r2SCAN+rVV10 predicts that Hg2UF6 (P-31m) has an imaginary dielectric function ε2 (interband only) at 0.5 eV of 0.04, an imaginary dielectric function ε2 (interband only) at 0.75 eV of 0.01, an imaginary dielectric function ε2 (interband only) at 1 eV of 0.00, an imaginary dielectric function ε2 (interband only) at 1.25 eV of 0.00, an imaginary dielectric function ε2 (interband only) at 1.5 eV of 0.00 and an imaginary dielectric function ε2 (interband only) at 2 eV of 0.04.

DFT (r2SCAN) gives Sc4ZrRu (P4/mmm, no. 123) an imaginary dielectric function ε2 (interband only) at 3 eV of 13 and an imaginary dielectric function ε2 (interband only) at 5 eV of 6.7.